Task: estimate the r2SCAN+rVV10 result for the etch step Cl2(g) → Cl (on a further Ge) + Cl (on a further Ge), with the surface's Ge-Ge and Ge-Ge parted, and Ge-H formed (the first reaction of Cl2 near the Ge-Ge back bond of (*Ge)2GeCl2; once the site has reacted with 1 HCl) on H-covered Ge(111) with one adatom bound to each topmost Ge (1.25 nm² cell) (remark: not checked against measurements).
Answer: adsorption energy of the pre-reaction complex (negative if exothermic) -0.30 eV and reaction energy from separated reactants to product -0.97 eV

Task: estimate the r²SCAN result for an O atom (bonded to 4 In; 3.75 Å from the defect) at an O vacancy (charge 0; the missing O was bonded to 1 In, 1 Ga and 1 Zn; nearest metals Ga at 1.7 Å, Zn at 1.8 Å, Zn at 2.6 Å, In at 2.9 Å and Ga at 3.7 Å) in amorphous indium gallium zinc oxide with an atomic ratio of In:Ga:Zn = 2:1:2 (remark: not checked against measurements; a learned potential made the glass; with the core hole its sign may differ).
Answer: O 1s XPS binding energy shift (initial-state approximation) referenced to the mean of all O sites in the defect-free film -0.11 eV and O 1s binding energy shift in the initial-state approximation, relative to the same atom without the defect -0.06 eV

Task: estimate the HISS result for interstitial O in amorphous In-Ga-Zn oxide (In:Ga:Zn = 1:1:4) (mean over sites) (remark: a learned potential made the glass; not checked against measurements; it may sooner change its charge at most sites; a lower hop is often missed).
Answer: lowest single-hop barrier (charge 0, the O-O bond passes to another pair of O) 1.71 eV

Task: estimate the HSE result for interstitial O near the interface of SiO2 on 4H-SiC(1-100) (5.5 Å into the 4H-SiC from interface 2, bonded to 1 C + 1 Si at charge 0, bonded to 4 Si at charge -2) (remark: one site in one model).
Answer: total spin moment in charge state -1 1 Bohr magnetons, closest-neighbor bond length of the O atom, to C, charge state -1 1.396 Å, intrinsic atomic orbital (IAO) partial charge of O in charge state -1 -0.69 e and peak single-atom spin from Hirshfeld population analysis, on Si, in the -1 charge state 0.16 Bohr magnetons

Q: What does rev-vdW-DF2//r2SCAN+rVV10 give for the etch step *RuF3 + *F → RuF4(g) (the Ru is an adatom, and takes F from the terrace) on RuAl(110) with 9.0 F per nm² on its terrace (1.00 nm² cell) (remark: not checked against measurements; its electronic state is in doubt; other bonds change too; r2SCAN+rVV10's magnetism here may be an artefact; the initial surface has a lower form; the open-shell product is less sure)?
A: The ΔE to the separated products is 4.74 eV.

Q: What does r2SCAN on HSE06 geometries give for a pair made of an Al atom occupying a Si lattice site and a F atom occupying a C lattice site in 4H-carborundum (4H polytype, charge +1, spin 1/2, on the hexagonal site of Si and the quasi-cubic site of C, about Cs symmetry, nucleus: F with 1 Si at 1.77 Å and 1 Al at 1.95 Å, part of the defect, 2.48 Å from the atom with the most spin) (remark: this charge is never the stable one; in a test radical the isotropic part was over 25% off the all-electron value)?
A: The ¹⁹F isotropic hyperfine interaction A_iso is 1654 MHz and the anisotropic ¹⁹F hyperfine constant b (A∥ = a + 2b) is 68.9 MHz.

Q: What does r2SCAN ΔSCF on r2SCAN+rVV10 geometries give for a Cl atom (bonded to Al, and to Ga of the surface) of intact adsorbed AlMe2Cl on clean GaAs(110) surface (coverage 0.74 per nm²) (remark: its lab check passed, but had no case like this)?
A: The Cl 2p3/2 BE (vs. E_vac of the adsorbate-free surface, one-point calibration to experiment) is 204.03 eV.

Q: What does RPBE//rev-vdW-DF2 give for CH3CH2I* dissociation to CH2CH2I* + H* on PF3/Ir(111) with 2.9 PF3 species/nm² (1.03 nm² cell) (remark: any barrier to entering the layer is left out)?
A: The E_a,app (from the gas-phase reactant) is 1.44 eV.

Task: estimate the RPBE ΔSCF on r2SCAN+rVV10 geometries result for a C atom (bonded to 2 H, N and C; C-N 1.48 Å, C-C 1.52 Å; one of 3 alike) of intact adsorbed Hf(NEtMe)4 on bare TiN(100) (coverage 0.56 per nm²) (remark: its lab check passed, but had no case like this; the hole is probably overscreened in this small cell).
Answer: BE(C 1s) relative to the Fermi edge with single-line experimental calibration 286.63 eV

Task: estimate the TASK result for interstitial C near the interface of amorphous Al2O3 on amorphous InGaZn4O7 (1.8 Å into the amorphous InGaZn4O7 from interface 1, bonded to 3 O at charge +4, bonded to 1 O + 2 Zn at charge 0) (remark: one site in one model; the glass itself may hold the carrier; not converged with the cell's size; its depth differs with its charge; the same calculation in HSE06 missed its lab check).
Answer: +4/+2 CTL referenced to the VBM of amorphous InGaZn4O7 1.37 eV

Q: What does binary-encounter-Bethe (BEB) theory on G0W0 levels//ωB97X-D3(BJ) give for gaseous ZnCl2(py) (name: dichloro(pyridine)zinc) (remark: not checked against measurements)?
A: The total electron impact ionisation cross-section at 12 eV is 0.783 Å², the total electron impact ionisation cross-section at 15 eV is 3.37 Å², the total electron impact ionisation cross-section at 20 eV is 7.86 Å², the total electron impact ionisation cross-section at 30 eV is 14.6 Å², the total electron impact ionisation cross-section at 50 eV is 20.4 Å² and the total electron impact ionisation cross-section at 70 eV is 21.8 Å².

Task: estimate the HSE06 ΔSCF on r2SCAN+rVV10 geometries result for a Ga atom (in C2H7GaNO; bonded to O and N, and to 2 O of the surface) of the adsorbed product of the step O-Ga(NMe2)2* + H2O → O-Ga(NMe2)(OH)* + HNMe2 (earlier: Ga(NMe2)3 monomer binds at O-H and loses NMe2 as HNMe2) on amorphous InGaZnO4 with 6.9 OH per nm² (coverage 0.86 per nm²) (remark: its lab check passed, but had no case like this; one small patch, and a learned potential made the glass; the surface is metastable, as it has a lower form; its calibration, in a metal, may not carry over; the product may have lower forms).
Answer: Ga 2p3/2 BE (vs. E_vac of the adsorbate-free surface, one-point calibration to experiment) 1122.57 eV

Q: What does LC-ωPBE-D3(BJ)/SMD//B3LYP-D4 give for the aqueous cleavage of the In-O bond of In(OH)2(H2O)-OZn(OH)(H2O)2 (a cluster model of an oxide of In, Ga, Zn or Sn, such as IGZO or ITO) by HCl (3 further explicit waters, etchant at 1 mol/L, its parts already together, a path on which the metal first binds the new group) (remark: this method missed its lab check; the change with temperature is unreliable; the metal has fewer neighbors than in many solids, so may react far more easily than its film; the metal may hold too few waters; ωB97M-V's barriers on metals are below measured ones; forms with a further bridge, which can be much lower, were left out)?
A: The decadic logarithm of the Eyring–Polanyi rate per bond in s⁻¹ at 80 °C with the pre-formed etchant complex at 1 mol dm⁻³ is 7.1.

Task: estimate the HSE result for a pair made of a W atom occupying a Hf lattice site and H at an interstitial site in hafnium zirconate (#7) (net spin 1 μB at charge 0 and 2 μB at charge -1, in a metastable form at charge 0) (remark: such barriers missed their lab check, and real ones can be far lower).
Answer: classical barrier to electron trapping by the defect in charge state 0, from configuration-coordinate curves 0.08 eV and Marcus activation energy for electron capture by the defect in charge state 0 0.08 eV

Task: estimate the r²SCAN result for an O atom (bonded to 2 Ga and 1 Zn; 3.33 Å from the defect) at an O vacancy holding one H (charge -1; as H on metal; the missing O was bonded to 4 Zn; nearest metals Zn at 1.8 Å, Zn at 1.8 Å, Zn at 2.0 Å, Zn at 2.2 Å and Ga at 3.1 Å) in gallium zinc oxide (amorphous, 1 Ga per 2 Zn) (remark: such values missed their lab check; a learned potential made the glass; it may ionize in a larger cell; metals trap two of the electrons, and in HSE06 such forms are almost never as stable as charge +1).
Answer: ¹⁷O NMR quadrupolar coupling parameter C_Q 5.10 MHz and EFG asymmetry parameter η 0.62

Task: estimate the binary-encounter-Bethe (BEB) theory on G0W0 levels//ωB97X-D3(BJ) result for gaseous Y(MeCp)3 (name: tris(methylcyclopentadienyl)yttrium) (remark: not checked against measurements).
Answer: total electron ionization (EI) cross-section maximum 51.1 Å² and electron impact energy at maximum σ_ion 70 eV

Task: estimate the r²SCAN result for a single Cl atom inserted into amorphous Ta50N32O18 (in one cell, at the highest saddle of the easiest endless path, with nearby atoms Ta 2.32, Ta 2.43, N 2.53, N 2.54, Ta 2.68, Ta 2.78 Å away) (remark: a learned potential made the glass; no mode is imaginary here, as the unstable one also moves the host).
Answer: vibrational frequency ν_min of Cl (lowest of 3 modes, fixed host) 192 1/cm, frequency of the second-lowest of the three chlorine vibrational modes with the host held fixed 282 1/cm and Cl vibrational frequency (frozen host, highest of three modes) 436 1/cm

Q: What does transition-state theory on RPBE//r2SCAN+rVV10 give for the etch step ClF3(g) → ClF2 (on a further N) + F (on the site's own Si), with none of the surface's bonds parted (the first reaction of ClF3 near the Si-N back bond of (*N)SiF3; once the site has reacted with 2 HF) on a-Si3N4 slab carrying 4.3 F and 4.3 NH per nm² of surface (at a site with one Si that starts bonded to F at 1.57, F at 1.58, F at 1.58 and N at 1.67 Å, 1.16 nm² cell) (remark: r2SCAN+rVV10 missed its lab check on barriers; another bond may react more easily; its edge-sharing tetrahedra may be unusually reactive; one patch of a glass that a learned potential made; one site of one small amorphous model; the surface is metastable, as it has a lower form)?
A: The log10 of the forward rate constant (s⁻¹) at 25 °C, starting from the adsorbed reactant is 10.0, the log10 of the forward rate constant (s⁻¹) at 250 °C, starting from the adsorbed reactant is 10.9 and the log10 of the forward rate constant (s⁻¹) at 600 °C, starting from the adsorbed reactant is 11.4.

Task: estimate the HSE06 ΔSCF on r2SCAN geometries result for an In atom (with a share of the trapped electrons; neighbours O at 2.08, 2.10, 2.11 and 2.20 Å; nearest metal In at 2.86 Å; 2.07 Å from the defect) at an O vacancy (charge 0; the missing O was bonded to 2 In and 1 Zn; nearest metals In at 1.8 Å, Zn at 2.0 Å, In at 2.1 Å, In at 3.5 Å and Ga at 3.5 Å) in amorphous In-Ga-Zn oxide (In:Ga:Zn = 4:2:3) (remark: not checked against measurements; a learned potential made the glass).
Answer: E_B(In 3d) − ⟨E_B(In 3d, defect-free film)⟩ -0.33 eV

Q: What does HISS give for interstitial O near the interface of HfO2/SiO2 on Si(110) (1.6 Å into the amorphous HfO2 from interface 3, the second interface of SiO2 with HfO2, bonded to 2 Hf + 1 O at charge 0, bonded to 3 Hf at charge -2, Fermi level at the VBM of Si, against O2 molecules) (remark: one site in one model; the defect moves or rebonds away from this site; not checked against measurements)?
A: The formation energy for a defect charge of -2 is 0.47 eV.

Task: estimate the LAK ΔSCF on r2SCAN geometries result for an O atom (bonded to 3 Zr at 2.02 to 2.12 Å; 3.5 Å from the defect's centre; 4.2 Å into the monoclinic ZrO2(010) from the electrode's outer plane) at interstitial F (2.1 Å into the monoclinic ZrO2(010) from the electrode's outer plane) in a stack of monoclinic ZrO2(010) between TiN(001) electrodes with 5.5 more O per nm² (remark: atoms' shifts narrowly missed their lab check; one small model of the interface; includes a wider rearrangement of the stack; the oxide's binding energies are probably too high).
Answer: O 1s XPS peak position in binding energy (E_F = 0, calibrated to one measured peak) 530.32 eV

Q: What does r2SCAN + T-matrix and Boltzmann transport give for a Bi atom occupying a Ga lattice site in gallium mononitride (charge +2, no free-carrier scattering, 1e20 defects/cm³, averaged over directions) (remark: this method missed its lab check on dopants that give free carriers; the defect's scattering is probably a little low)?
A: The phonon thermal conductivity k_ph at 300 K for a Casimir length of 20 nm is 15.6 W m⁻¹ K⁻¹, the phonon thermal conductivity k_ph at 300 K for a Casimir length of 100 nm is 31.9 W m⁻¹ K⁻¹ and the phonon thermal conductivity k_ph at 300 K for a Casimir length of 1000 nm is 53.0 W m⁻¹ K⁻¹.

Q: What does HSE06 on r2SCAN+rVV10 geometries give for wurtzite Al0.67Sc0.33N with Ca on 8.33% of the cation sites and Si on 8.33% of the cation sites (stress-free, one quasi-random Al24Sc16Si4Ca4N48 cell) (remark: this method missed its lab check)?
A: The theoretical bandgap (counting any defect levels) is 3.45 eV.

Q: What does r²SCAN give for an O atom (bonded to 1 In and 3 Zn; 3.37 Å from the defect) at an O vacancy (charge 0; the missing O was bonded to 4 Zn; nearest metals Zn at 1.6 Å, Zn at 1.8 Å, Zn at 1.9 Å, Zn at 2.1 Å and Zn at 3.5 Å) in amorphous In-Zn oxide (In:Zn = 1:3) (remark: not checked against measurements; a learned potential made the glass; with the core hole its sign may differ)?
A: The O 1s XPS binding energy shift (initial-state approximation) referenced to the mean of all O sites in the defect-free film is -0.07 eV and the O 1s binding energy shift in the initial-state approximation, relative to the same atom without the defect is -0.04 eV.

Task: estimate the r2SCAN on HSE06 geometries result for a pair made of a substitutional Au impurity and Cr at an interstitial site in elemental silicon (charge 0, spin 3/2, about C3v symmetry, nucleus: Si with 3 Si at 2.35 to 2.36 Å, 1 Au at 2.50 Å and 1 Cr at 2.69 Å, 2.69 Å from the atom with the most spin, mean of 3 alike) (remark: may be spin-contaminated; sensitive to the k-mesh; the isotropic part lacks core polarization).
Answer: isotropic hyperfine constant a(²⁹Si) 40.6 MHz and anisotropic ²⁹Si hyperfine constant b (A∥ = a + 2b) 6.21 MHz

Task: estimate the HSE result for a pair made of a La atom occupying an Al lattice site and a Mg atom occupying an Al lattice site in alpha-aluminum(III) oxide (charge 0, spin 1/2, about C1 symmetry, nucleus: O with 4 Al at 1.85 to 1.98 Å, 2.58 Å from the atom with the most spin).
Answer: ¹⁷O isotropic hyperfine coupling constant -2.72 MHz, anisotropic part b of the ¹⁷O hyperfine interaction (A∥ = a_iso + 2b) -3.84 MHz, quadrupolar coupling constant χ of oxygen-17 2.35 MHz, EFG asymmetry parameter η 0.54, net unpaired spin inside the atomic Voronoi polyhedron 0.020 electrons and PAW-sphere s spin population of the atom 0.001 electrons

Q: What does ωB97M-V/SMD//B3LYP-D4 give for H2PO4⁻-mediated cleavage of the Si–O bond of Si(OH)2-O in cyclic Si(OH)2O(SiH2O), a molecular model of strained SiO2, in water (3 further explicit waters, etchant at 1 mol/L, associative path) (remark: this method missed its lab check)?
A: The reactant-complex free energy at 25 °C, referenced to the free reactants is -0.1 kJ mol⁻¹, the free energy of the Si–O bond-forming transition state TS1 relative to the isolated reactants at 25 °C is 5.1 kJ mol⁻¹, the free energy ΔG of the reaction intermediate referenced to infinitely separated reactants (adduct, 25 °C) is -16.5 kJ mol⁻¹, the ΔG‡(TS2) with respect to the separated reactants for Si–O bond scission at 25 °C is -6.2 kJ mol⁻¹ and the G_rel of the product complex (25 °C, reference: infinitely separated reactants) is -97.2 kJ mol⁻¹.

Q: What does r2SCAN+rVV10 on rev-vdW-DF2 geometries give for an ordered monolayer of the phosphonic acid C11H23O3P (R-PO(OH)2 → RPO3H* + H*, R = undec-10-enyl, H* on a surface anion) on bare (-111)-oriented monoclinic ZrO2 surface (remark: not checked against measurements; a small difference, which magnifies errors; at one density or more, a proton has passed between the heads, so the equation gives their average form; at one density or more, protons moved, so the layer isn't quite the equation's product)?
A: The reaction energy per additional molecule as coverage goes from 2.25 to 4.51 nm⁻² (negative if favourable) is -2.4 eV.

Task: estimate the r2SCAN+rVV10 on r2SCAN geometries result for one additional Co atom in an amorphous SiO2 network carrying one OH group per six Si atoms (mean over cells' lowest sites) (remark: not checked against measurements; the glass is a bond-switching model).
Answer: (1+/2+) defect level above the top of the valence band 2.29 eV, (0/1+) defect level above the top of the valence band 3.08 eV and (1-/0) defect level above the top of the valence band 4.76 eV

Q: What does LC-ωPBE-D3(BJ)/SMD//B3LYP-D4 give for the Si–N bond-breaking reaction between OH⁻ and Si(NH2)2-NH in the Si3N4 model ring Si(NH2)2NH(SiH2NH)3 under aqueous conditions (3 further explicit waters, etchant at 1 mol/L, an alternative to the lowest path found, associative path) (remark: this method missed its lab check; ωB97M-V's Si-N barriers are far below those from measured etch rates)?
A: The activation free energy at 25 °C (largest rise from the reactants or any earlier minimum) is 80.6 kJ mol⁻¹.

Q: What does r2SCAN on r2SCAN+rVV10 geometries give for the adsorbed product of the step N2H4 → NH2* + NH2* (N2H4 dissociates at its N-N bond) on clean Pd(111) surface (coverage 0.95 per nm²) (remark: the product may have lower forms)?
A: The work function (WF) of the surface with the adsorbed species is 4.38 eV.

Task: estimate the r2SCAN+rVV10 result for a single Ru adatom on bare InP(110) (including any reaction with the surface) (remark: this method missed its lab check; it reacts with the surface, and a lower structure may well be missing).
Answer: adsorption energy relative to the isolated gas-phase atom (positive = exothermic) 4.90 eV